DFT results

revM06 run on GaAl3N2P2 (Pm), ε_[001] = +1.5%, uniaxial finished: computed smallest direct gap = 3.094 eV
WC run on ordered Hf1.5Zr0.5Pd (P4mm) finished: computed band gap = 0.00 eV
r2SCAN run on ordered GeS0.25Te0.75 (C2/m) (remark: doubtful: the gap is so narrow that the bands may be inverted) finished: hole mass (harmonic mean over directions) = 0.078 m_e
r2SCAN run on ordered TiGe0.5Si1.5 (Pmm2) finished: resistivity at 300 K = 20.4 μΩ cm
LDA run on W2MoPt (P4/mmm) finished: volume = 15.0 Å³ per atom
HSE06 run on BaMgZrSe4 (P4/nbm), (001) plane strained biaxially by +0.8% (remark: without LO-TO splitting) finished: highest zone-center phonon frequency = 338 cm⁻¹
HSE06 run on Mg2Cu2Al (Immm) finished: density of states within about 0.2 eV of the Fermi level = 0.265 states/eV per atom
optPBE-vdW run on La2Rh (Fm-3m) finished: lowest optical phonon at the zone centre (negative if imaginary) = 85.26 cm⁻¹
PET-OMAD-S+D3(BJ) (machine-learned potential) run on H3BOF4 (P-1), external pressure of 1.5 GPa (remark: without LO-TO splitting) finished: highest zone-center phonon frequency = 3103 cm⁻¹
PBEsol run on Hg3STe2 (C2) finished: lowest optical phonon at the zone centre (negative if imaginary) = 24.49 cm⁻¹
OFR2 run on ordered MoSi0.75Ge0.25 (C2/m) finished: density of states within about 0.2 eV of the Fermi level = 0.725 states/eV per atom
GFN1-xTB (tight binding) run on Ge3Si6C (Cm), ε_[001] = +3%, uniaxial finished: energy relative to the unstrained cell = 8.106 meV/atom, uniaxial stress, positive in tension = 4.205 GPa